First-principles data

DFT (r2SCAN) run on CsV3O6(SeO3)2 (space group P63), (10-10) surface, ending in 2 O over O finished: surface relaxation Δz of the outer O atoms (relative to the slab center, outward positive) = 0.11 Å
DFT (r2SCAN) run on (100)-oriented YNiSn surface (space group Pnma, No. 62), Y termination above NiSn finished: surface relaxation Δz of the outer Y atoms (relative to the slab center, outward positive) = -0.27 Å
DFT (r2SCAN) run on (110)-oriented Sr₃Ru₂O₉ surface (space group P1̄, No. 2), O termination above Sr₂O₄, O and 2 O finished: surface relaxation Δz of the outer O atoms (relative to the slab center, outward positive) = -0.48 Å
DFT (r2SCAN) run on La2NiIrO6 (space group P21/c), (11-3) surface, ending in O over 3 O finished: surface relaxation Δz of the outer O atoms (relative to the slab center, outward positive) = -0.38 Å
DFT (r2SCAN) run on (110)-oriented Sc₅Ir₄Si₁₀ surface (space group P4/mbm, No. 127), half a layer of Sc termination above 2 Si finished: surface relaxation Δz of the outer Sc atoms (relative to the slab center, outward positive) = -0.25 Å
DFT (r2SCAN) run on (110)-oriented La₅Ru₂Sn surface (space group I4/mcm, No. 140), half a layer of La₄Ru₂ termination above Ru finished: surface relaxation Δz of the outer Ru atoms (relative to the slab center, outward positive) = -0.20 Å, surface relaxation Δz of the outer La atoms (relative to the slab center, outward positive) = -0.16 Å
DFT (r2SCAN) run on Ba2CuO3 (space group Immm), (101) surface, ending in Ba over O (remark: The ionisation energy lies outside the usual range, so it may be wrong) finished: surface relaxation Δz of the outer Ba atoms (relative to the slab center, outward positive) = -0.17 Å
DFT (r2SCAN) run on InAsO4·H2O (space group P-1), (010) surface, ending in H (out of OH) over O, H, O (out of OH) and In finished: surface relaxation Δz of the outer H atoms (relative to the slab center, outward positive) = -0.41 Å
DFT (r2SCAN) run on (103)-oriented GdCu₂Si₂ surface (space group I4/mmm, No. 139), Cu termination above Si finished: surface relaxation Δz of the outer Cu atoms (relative to the slab center, outward positive) = -0.31 Å
DFT (r2SCAN) run on (100)-oriented Sc₃Zr₂Co₂ surface (space group C2/m, No. 12), half a layer of Sc termination above Sc and Zr finished: surface relaxation Δz of the outer Sc atoms (relative to the slab center, outward positive) = -0.27 Å
DFT (r2SCAN) run on Li8Bi2PdO10 (space group C2/m), (20-5) surface, ending in Li8Bi2PdO10 over Li8Bi2PdO10 finished: surface relaxation Δz of the outer Pd atoms (relative to the slab center, outward positive) = -0.09 Å
DFT (r2SCAN) run on (001)-oriented MgGe₂O₅ surface (space group P1̄, No. 2), half a layer of Ge termination above O finished: surface relaxation Δz of the outer Ge atoms (relative to the slab center, outward positive) = -1.28 Å
DFT (r2SCAN) run on (001)-oriented Tb₄Fe₃B₆ surface (space group C2/m, No. 12), half a layer of Fe termination above 2 Tb finished: surface relaxation Δz of the outer Fe atoms (relative to the slab center, outward positive) = -0.28 Å
r²SCAN+rVV10 run on (100)-oriented RbPrTe₄ surface (space group P4/nbm, No. 125), 2 Te termination above RbPr finished: surface relaxation Δz of the outer Te atoms (relative to the slab center, outward positive) = 0.06 Å
DFT (r2SCAN) run on (001)-oriented InBF₄ surface (space group Pnma, No. 62), F termination above F and In finished: surface relaxation Δz of the outer F atoms (relative to the slab center, outward positive) = -0.05 Å
DFT (r2SCAN) run on SmZn (space group Pm-3m), (111) surface, ending in half a plane of Zn over Sm finished: surface relaxation Δz of the outer Zn atoms (relative to the slab center, outward positive) = -0.38 Å
DFT (r2SCAN) run on Zr3Ge (space group P42/n), (100) surface, ending in Zr over Ge and Zr finished: surface relaxation Δz of the outer Zr atoms (relative to the slab center, outward positive) = -0.22 Å
DFT (r2SCAN) run on (100)-oriented DyAgSe₂ surface (space group I4₁md, No. 109), DyAgSe₂ termination above DyAgSe₂ finished: surface relaxation Δz of the outer Dy atoms (relative to the slab center, outward positive) = -0.11 Å
r²SCAN+rVV10 run on (110)-oriented SnGe₃Te₄ surface (space group Pmn2₁, No. 31), half a layer of Te termination above Ge finished: surface relaxation Δz of the outer Te atoms (relative to the slab center, outward positive) = -0.01 Å
DFT (r2SCAN) run on (111)-oriented fluorite-type PtSn₂ surface (space group Fm3̄m, No. 225), Sn termination above Pt finished: surface relaxation Δz of the outer Sn atoms (relative to the slab center, outward positive) = 0.00 Å
DFT (r2SCAN) run on (001)-oriented K₂Mn₃S₄ surface (space group P2/c, No. 13), half a layer of KMn termination above S finished: surface relaxation Δz of the outer Mn atoms (relative to the slab center, outward positive) = -0.55 Å, surface relaxation Δz of the outer K atoms (relative to the slab center, outward positive) = -0.10 Å
DFT (r2SCAN) run on (101̄)-oriented Ta₅NbC₆ surface (space group C2/m, No. 12), Ta₅NbC₆ termination above Ta₅NbC₆ finished: surface relaxation Δz of the outer C atoms (relative to the slab center, outward positive) = 0.06 Å, surface relaxation Δz of the outer Ta atoms (relative to the slab center, outward positive) = -0.13 Å, surface relaxation Δz of the outer Nb atoms (relative to the slab center, outward positive) = -0.13 Å
r²SCAN+rVV10 run on (100)-oriented BaSnS₂ surface (space group P2₁/c, No. 14), S termination above Sn and S finished: surface relaxation Δz of the outer S atoms (relative to the slab center, outward positive) = -0.05 Å
DFT (r2SCAN) run on Hf4CuP (space group P4/mcc), (101) surface, ending in 2 Hf over CuP finished: surface relaxation Δz of the outer Hf atoms (relative to the slab center, outward positive) = -0.17 Å
DFT (r2SCAN) run on (102)-oriented La₂InGa surface (space group P4/mmm, No. 123), La₂InGa termination above La₂InGa finished: surface relaxation Δz of the outer In atoms (relative to the slab center, outward positive) = -0.09 Å, surface relaxation Δz of the outer Ga atoms (relative to the slab center, outward positive) = -0.20 Å
DFT (r2SCAN) run on (103)-oriented DyOs₂Si₂ surface (space group I4/mmm, No. 139), Os termination above Si finished: surface relaxation Δz of the outer Os atoms (relative to the slab center, outward positive) = -0.12 Å
DFT (r2SCAN) run on CaAu (space group Cmcm), (110) surface, ending in Au over Ca finished: surface relaxation Δz of the outer Au atoms (relative to the slab center, outward positive) = -0.25 Å
DFT (r2SCAN) run on (100)-oriented Fe₃Al₂Si₄ surface (space group Cmcm, No. 63), Fe₃Al₂Si₄ termination above Fe₃Al₂Si₄ finished: surface relaxation Δz of the outer Al atoms (relative to the slab center, outward positive) = 0.02 Å
DFT (r2SCAN) run on NaNd2IrO6 (space group P21/c), (010) surface, ending in O over O finished: surface relaxation Δz of the outer O atoms (relative to the slab center, outward positive) = -0.17 Å
DFT (r2SCAN) run on (010)-oriented LaV₃O₉ surface (space group P2₁/m, No. 11), O termination above V finished: surface relaxation Δz of the outer O atoms (relative to the slab center, outward positive) = -0.29 Å
DFT (r2SCAN) run on (130)-oriented Zr₃PbO surface (space group Cmcm, No. 63), Pb termination above 3 Zr finished: surface relaxation Δz of the outer Pb atoms (relative to the slab center, outward positive) = 0.25 Å
DFT (r2SCAN) run on (11̄0)-oriented Sr(AsF₆)F surface (space group P1̄, No. 2), F termination above F and F finished: surface relaxation Δz of the outer F atoms (relative to the slab center, outward positive) = 0.09 Å